First-principles data

A gold-on-copper substitution in HgBa2CuO4 (space group P4/mmm) (1 in 4) was studied in LDA, where its DOS near E_F (about ±0.4 eV) equals 0.125 states/eV per atom. Within GGA-PBEsol, SnSi2Ge3 (space group P3m1) is found to have a DOS near E_F (about ±0.4 eV) of 0.088 states/eV per atom.